When O substituting for F (3-fold site) in Rb3LuF6 [C2/m] (1 in 18) is calculated with PBEsol (remark: doubtful), the theoretical widest band gap in the vicinity of the Fermi level is 3.950 eV. We ran SOGGA on the (11-20) surface of Cs2K2CdP2 [R-3m] (14.4 Å film) (remark: doubtful: it includes the strain energy of another functional's geometry) and found that its E_surf is 0.26 J/m2. When a Ni-for-Fe substitution (site 5 of 5) in rhombohedral CoFe5Mn2 [R3m] (5% Ni-doped) is calculated with PBEsol (remark: doubtful: the cells may be in different spin or electronic states, so their differences needn't come from the stated change), the DOS within ~0.4 eV of EF is 1.362 states/eV per atom and the total spin moment ms of the cell is 7.816 μ_B. When a sheet of VOBr2 [Immm] (1 layer) is calculated with HISS (remark: doubtful: this k-mesh is coarse for a metal), the ionisation energy is 7.68 eV. When monoclinic Ga3ZnLa [P21/m] is calculated with PBEsol, the θD from elastic constants is 311.4 K. When a monoclinic Na5H4F(100) slab [C2/m] (t_film = 9.7 Å) is calculated with optB88-vdW (remark: doubtful: it includes the strain energy of another functional's geometry), the E_surf is 0.82 J/m2. When LaPtSbO6 [P312] is calculated with r²SCAN+rVV10, the CBM effective mass is 2.89 m_0. We ran r²SCAN+rVV10 on the (110) surface of Ta2Nb2Ru [I4/mmm] (6.8 Å film) and found that its theoretical band gap is 0.00 eV. When rhombohedral Zn5SSe3Te [R3m] is calculated with MACE-MPA-0 (machine-learned potential), the compression modulus is 54 GPa. We ran rMS-RPBEl on the neutral O interstitial in tetragonal In9Y2Ca [P4/mmm] (24-atom cell, μi = μi(pure element)) (remark: doubtful: it includes the strain energy of another functional's geometry) and found that its formation enthalpy is -2.04 eV. When rhombohedral GaPtMg2O6 [R3] is calculated with PBEsol, the DOS within ~0.4 eV of EF is 0.435 states/eV per atom. We ran LDA on a two-dimensional structure of monoclinic Ta2PtS4Se2 [C2/m] (1-layer) and found that its WF is 5.47 eV. When a Zn-for-Al substitution (next to 1 Ni and 7 Ru) in rhombohedral Al7NiRu6 [R-3] (1 out of 14) is calculated with PET-OMat-S (machine-learned potential), the substitution energy is 1.65 eV. When a Ca-for-Sr substitution (next to 4 Sn and 12 Zn) in orthorhombic Sn3Zn5Sr2 [Cmm2] (1 out of 6) is calculated with r²SCAN, the DOS within ~0.4 eV of EF is 0.250 states/eV per atom. When an Au-for-Fe substitution in rhombohedral Co3FeSc2 [R-3m] (1 out of 4) is calculated with PET-OMat-S (machine-learned potential), the substitution energy is -0.17 eV. When LaCoC [P21/c] is calculated with PBEsol, the DOS within ~0.4 eV of EF is 0.545 states/eV per atom.